Calculated properties

Crystal  Space group  Case  Method  Electron affinity (EA) [eV]
ZnRuO4  P2/c, No. 13  (001) slab, 7.5 Å film  optPBE-vdW  6.4